First-principles data

At the DFT-PBEsol level, C atoms randomly occupying interstitial sites in Ru2Al3 (I4/mmm, #139) (N_defects/N_sites = 6.0/100) shows a shortest C–C distance of 3.09 angstrom, a shortest C–Ru distance of 2.08 angstrom, a shortest C–Al distance of 1.90 angstrom, a shortest Ru–Ru distance of 2.92 angstrom, a shortest Ru–Al distance of 2.47 angstrom and a shortest Al–Al distance of 2.55 angstrom.